SnAg₃Cl₈ (C222, no. 21) | HSE06 | sizes of the largest moments within atomic spheres (Cl) 0.15 μB | sizes of the largest moments within atomic spheres (Ag) 0.14 μB
Cu₂K₂GeBr₆ (C2/m, no. 12) | r2SCAN+rVV10 | electron effective mass 0.43 m_e
Au₂CaF₈ (Pnnm, no. 58) | HSE06 | calculated band gap 4.7 eV
In₅MnBr₈ (R3m, no. 160) | r2SCAN+U+rVV10 | electron effective mass 0.69 m_e
NbCrGaO₆ (P4₂nm, no. 102) | r2SCAN+U | other spins edge below the valence band top 0.25 eV | other spins edge above the conduction band bottom 1.66 eV
rubidium calcium carbonate fluoride (RbCa(CO₃)F) (P-6m2, no. 187) | r2SCAN | hole mass (in the ab plane) 1.1 m_e
PtCuSbO₆ (P-31c, no. 163) | r2SCAN | site moments (Cu) 0.87 μB | site moments (Pt) 0.18 μB | site moments (O) 0.15 μB
Cu₂YGe₂ (I4/mmm, no. 139) | r2SCAN | permittivity at 633 nm (ε1) -1.1 | permittivity at 633 nm (ε2) 16
MoRb₂OF₅ (I4mm, no. 107) | r2SCAN+U | electron density of states mass 8.7 m_e | effective density of conduction states at 300 K 6.4e+20 per cm³ | distance to the next conduction band of its spin 0.00 eV | distance to the conduction bottom of the other spin 0.59 eV | hole mass 18 m_e | hole density of states mass 12 m_e
Zn₄La₃Sr (P4/mmm, no. 123) | r2SCAN | reflectance (450 nm) 63 % | reflectance (550 nm) 64 % | reflectance (633 nm) 58 % | reflectance (650 nm) 58 %
BiAc₂LiO₆ (P2₁/c, no. 14) | r2SCAN | electron density of states mass 0.78 m_e | effective density of conduction states at 300 K 1.7e+19 per cm³ | distance to the next conduction band 0.73 eV | hole mass 1.9 m_e | hole density of states mass 1.8 m_e | effective density of valence states at 300 K 6e+19 per cm³
In3NpBr6 (P21/c) | r2SCAN+U | mean Bader charge (In) 0.76 e | mean Bader charge (Np) 1.98 e | mean Bader charge (Br) -0.71 e
RbCuZnS2 (Cmme) | r2SCAN+SOC | valence spin splitting 0.00 meV | valence spin splitting coefficient α 0.00 eV Å | conduction spin splitting 0.00 meV | conduction spin splitting coefficient α 0.00 eV Å
Na3SbO(PO4)2 (P212121) | r2SCAN | hole mass (along a) 43 m_e
Ba₃Br₂F₄ (I4/mmm, no. 139) | r2SCAN | distance to the next valence band 0.00 eV
In₃MnO₆ (R-3, no. 148) | r2SCAN+U shifted to the HSE06 gap | calculated onset above band gap 0.23 eV | onset of direct absorption at 10 per μm 1.57 eV | direct absorption at 589 nm 0.20 per μm | efficiency of an ideal solar cell 0.5 μm thick by direct absorption 17.3 %
Zn₉Pd₂La (I4₁/amd, no. 141) | r2SCAN | absorption of a small sphere in water (400 to 700 nm) 18 μm²/μm³ | absorption of a small sphere in water (700 to 1350 nm) 3.8 μm²/μm³
Mn₉Nb₂Sc (C2/m, no. 12) | r2SCAN | mean Bader charge (Sc) 1.56 e | mean Bader charge (Nb) 0.64 e | mean Bader charge (Mn) -0.32 e
C₂₂H₂₄CdCl₂N₈O₂S₂ (P-1, no. 2) | r2SCAN+rVV10 | nearest neighbours (Cd–N) 2.33 Å
SrRb₂As₂O₆ (C2/m, no. 12) | r2SCAN shifted to the HSE06 gap | onset of direct absorption at 1 per μm 5.16 eV | calculated onset above band gap 0.01 eV | onset of direct absorption at 10 per μm 5.50 eV | direct absorption at 589 nm 0.00 per μm | efficiency of an ideal solar cell 0.5 μm thick by direct absorption 0.0 %
CdCs₂F₄ (I4/mmm, no. 139) | r2SCAN | calculated least direct gap 5.70 eV
RhZnCa₂O₆ (C2/m, no. 12) | r2SCAN shifted to the HSE06 gap | calculated onset above band gap 0.10 eV | onset of direct absorption at 10 per μm 1.46 eV | direct absorption at 589 nm 51 per μm | efficiency of an ideal solar cell 0.5 μm thick by direct absorption 30.1 %
Pd2Pt8Ge (C2/m) | r2SCAN | interband ε2 (3 eV) 13 | interband ε2 (5 eV) 5.6
InZnPt₆ (P4/mmm, no. 123) | r2SCAN | nearest neighbours (Pt–Pt) 2.74 Å | nearest neighbours (Pt–Zn) 2.74 Å | nearest neighbours (Pt–In) 2.80 Å